First-principles data

Q: What does r2SCAN+rVV10 give for the reaction O-SiH2(SiH3)* + H2O → O-SiH2(OH)* + SiH4 (co-reactant's ligand exchange; following O-H* + Si3H8 → O-SiH2(SiH3)* + SiH4; the grafted Si is bonded to one O of the surface) on (101) face of α-cristobalite (SiO2) bearing 4.9 single silanols (≡Si–OH) per square nanometre (simulation cell of area 1.63 nm²)?
A: The highest occupied level of the slab (after the step, with any gaseous product gone, relative to vacuum) is -7.93 eV, the lowest unoccupied level of the slab (after the step, with any gaseous product gone, relative to vacuum) is -1.42 eV and the change in the cell's outward dipole (after the step, with any gaseous product gone, from the surface before the step) is 0.00 e Å.